Simulation summary

Task: estimate the r2SCAN with HSE06 band edges result for a Ga_{Si} center in Ru2Si3 (#60) (Wyckoff position 8d at (0.13, 0.4, 0.4)).
Answer: transition level above valence band (0/-1) 0.00 eV and transition level below conduction band (0/-1) 1.09 eV

Task: estimate the DD-RSH-CAM result for a La_{Sr} center in Sr2ZnO3 (#62) (Wyckoff site 4c, atomic coordinates 0.09, 0.25, 0.22).
Answer: transition level above valence band (+1/0) 5.75 eV and transition level below conduction band (+1/0) 0.03 eV